Computed values

HCl-modified GaN(0001) (1.0 HCl adsorbed per nm², top Ga initially 75% OH-capped and 25% H₂O-capped), surface area of 1.05 nm² per cell by r²SCAN+rVV10 (remark: the polar slab has an unscreened field; the starting surface has a lower form) → highest occupied energy level in the top half of the slab with respect to vacuum -6.93 eV, lowest unoccupied state in the upper half of the slab, referenced to the vacuum level -3.43 eV
bare monoclinic ZrO2(-111), 1.33 nm² cell by r²SCAN+rVV10 → highest occupied energy level in the top half of the slab with respect to vacuum -6.86 eV, lowest unoccupied state in the upper half of the slab, referenced to the vacuum level -2.73 eV
AlN(101̄0) slab with 4.3 HF per nm² adsorbed on its originally bare surface, surface area of 0.93 nm² per cell by r²SCAN+rVV10 → highest occupied energy level in the top half of the slab with respect to vacuum -7.47 eV, lowest unoccupied state in the upper half of the slab, referenced to the vacuum level -3.17 eV
previously adsorbate-free (110) face of rutile-structure TiO₂ in which 2 fluorine atoms take the place of each of 0.9 oxygen atoms per nm², surface area of 1.15 nm² per cell by HSE06//r²SCAN+rVV10 (remark: a rebuilt layer, which a real surface needn't reach; sensitive to the slab's thickness) → highest occupied energy level in the top half of the slab with respect to vacuum -8.97 eV, lowest unoccupied state in the upper half of the slab, referenced to the vacuum level -5.11 eV
β-Si3N4(0001) with 6.0 F and 6.0 NH per nm², after replacing 1.3 N per nm² by 3 F each, 1.50 nm² cell by HSE06//r²SCAN+rVV10 (remark: a rebuilt layer, which a real surface needn't reach) → highest occupied energy level in the top half of the slab with respect to vacuum -7.37 eV, lowest unoccupied state in the upper half of the slab, referenced to the vacuum level -1.11 eV
amorphous InGaZnO₄ with 0.9 oxygen atoms per nm² of its clean surface exchanged for fluorine at 2 F per O, surface area of 1.16 nm² per cell by HSE06//r²SCAN+rVV10 (remark: one patch of a glass that a learned potential made) → highest occupied energy level in the top half of the slab with respect to vacuum -7.72 eV, lowest unoccupied state in the upper half of the slab, referenced to the vacuum level -4.60 eV
initially unpassivated InP(110) with fluorine adsorbed to an areal density of 20.4 atoms/nm², surface area of 1.47 nm² per cell by r²SCAN+rVV10 (remark: a rebuilt layer, which a real surface needn't reach; this method missed its lab check on level shifts) → highest occupied energy level in the top half of the slab with respect to vacuum -5.86 eV, lowest unoccupied state in the upper half of the slab, referenced to the vacuum level -4.14 eV
initially bare monoclinic HfO₂ (1̄11) surface at a HCl coverage of 10.7 nm⁻², surface area of 1.31 nm² per cell by HSE06//r²SCAN+rVV10 (remark: a rebuilt layer, which a real surface needn't reach) → highest occupied energy level in the top half of the slab with respect to vacuum -8.87 eV, lowest unoccupied state in the upper half of the slab, referenced to the vacuum level -4.18 eV
hydroxyl-covered MgO(111) with a starting bridging OH coverage of 13.1 nm⁻², after HF adsorption to 8.7 nm⁻², surface area of 0.92 nm² per cell by HSE06//r²SCAN+rVV10 (remark: a rebuilt layer, which a real surface needn't reach) → highest occupied energy level in the top half of the slab with respect to vacuum -7.98 eV
a rearranged form of amorphous SiO2 with OH, after adsorbing 1.4 HF per nm², 1.45 nm² cell by r²SCAN+rVV10 (remark: a rebuilt layer, which a real surface needn't reach; one patch of a glass that a learned potential made) → highest occupied energy level in the top half of the slab with respect to vacuum -8.19 eV, lowest unoccupied state in the upper half of the slab, referenced to the vacuum level -1.81 eV
rearranged, initially bare β-Ga₂O₃(010) with 5.1 O/nm² each replaced by 2 Br, surface area of 1.37 nm² per cell by r²SCAN+rVV10 (remark: a rebuilt layer, which a real surface needn't reach) → highest occupied energy level in the top half of the slab with respect to vacuum -7.34 eV, lowest unoccupied state in the upper half of the slab, referenced to the vacuum level -4.33 eV
Si(111), with one Cl on each top Si atom, after replacing 5.2 Cl per nm² by F, 1.15 nm² cell by HSE06//r²SCAN+rVV10 (remark: r2SCAN+rVV10 missed its lab check on level shifts) → highest occupied energy level in the top half of the slab with respect to vacuum -6.74 eV, lowest unoccupied state in the upper half of the slab, referenced to the vacuum level -5.12 eV